Computed values

We ran PBEsol+DMFT on Te₂V₅ (I4/mmm) and found that its max. long-lived d moment (PM state) is 0.313 μB, its largest equal-time local magnetic moment of any d shell is 1.951 μB and its quasiparticle mass enhancement factor m*/m_b is 1.321. We ran PBEsol+DMFT on CoHfIrSc (F4̄3m) (+1% (110) biaxial strain) and found that its max. long-lived d moment (PM state) is 0.626 μB, its largest equal-time local magnetic moment of any d shell is 1.507 μB and its quasiparticle mass enhancement factor m*/m_b is 1.878. We ran PBEsol+DMFT on Co₃Nb₂RuSi₄ (P4̄m2) (external pressure of 15 GPa) and found that its max. long-lived d moment (PM state) is 0.083 μB, its largest equal-time local magnetic moment of any d shell is 1.724 μB and its quasiparticle mass enhancement factor m*/m_b is 1.162. When Cd₅Sc₄Ti (P4/mmm) (+1% equibiaxial strain in (110), other strain components zero) is calculated with PBEsol+DMFT, the max. long-lived d moment (PM state) is 0.826 μB, the largest equal-time local magnetic moment of any d shell is 1.922 μB and the quasiparticle mass enhancement factor m*/m_b is 1.227. We ran PBEsol+DMFT on GaInLaPd₂Sc (Cm) and found that its max. long-lived d moment (PM state) is 0.010 μB, its largest equal-time local magnetic moment of any d shell is 0.765 μB and its quasiparticle mass enhancement factor m*/m_b is 1.005. When CuNa₂S₄Sb (Amm2) (+1.5% (001) biaxial strain) is calculated with PBEsol+DMFT, the max. long-lived d moment (PM state) is 0.062 μB, the largest equal-time local magnetic moment of any d shell is 0.412 μB and the quasiparticle mass enhancement factor m*/m_b is 1.019. We ran PBEsol+DMFT on ordered Zr₀.₅Ti₀.₅Se₂ (P2/m) (-3% equibiaxial strain in (001), other strain components zero) and found that its max. long-lived d moment (PM state) is 0.000 μB, its largest equal-time local magnetic moment of any d shell is 1.472 μB and its quasiparticle mass enhancement factor m*/m_b is 1.056. When CoRu2Au (P4/mmm) is calculated with PBEsol+DMFT, the max. long-lived d moment (PM state) is 0.580 μB, the largest equal-time local magnetic moment of any d shell is 1.598 μB and the quasiparticle mass enhancement factor m*/m_b is 1.629. We ran PBEsol+DMFT on MoMnFeAl (F-43m) and found that its max. long-lived d moment (PM state) is 0.133 μB, its largest equal-time local magnetic moment of any d shell is 1.855 μB and its quasiparticle mass enhancement factor m*/m_b is 1.286. When AlCo₂Cu₄ (C2/m) (-3% equibiaxial strain in (001), other strain components zero) is calculated with PBEsol+DMFT, the max. long-lived d moment (PM state) is 0.354 μB, the largest equal-time local magnetic moment of any d shell is 1.428 μB and the quasiparticle mass enhancement factor m*/m_b is 1.502. When C₄OV₄W (R3̄m) is calculated with PBEsol+DMFT, the max. long-lived d moment (PM state) is 0.335 μB, the largest equal-time local magnetic moment of any d shell is 1.811 μB and the quasiparticle mass enhancement factor m*/m_b is 1.273. When Ga₂NTi₆ (Fm3̄m) is calculated with PBEsol+DMFT, the max. long-lived d moment (PM state) is 0.247 μB, the largest equal-time local magnetic moment of any d shell is 1.635 μB and the quasiparticle mass enhancement factor m*/m_b is 1.312.